Computed values

formula	system	theory	remark	reverse activation barrier from the separately adsorbed products [eV]	energy of the transition state relative to the gas-phase reactant [eV]
decomposition of SiH4* to SiH3* + H* over Mo(110) in the presence of coadsorbed cyclopentadienyl (Cp) at 2.3 nm⁻²	lateral cell area: 1.75 nm²	r²SCAN+rVV10//rev-vdW-DF2	the same calculation in rev-vdW-DF2 missed its lab check on clean surfaces' barriers	0.51	-2.83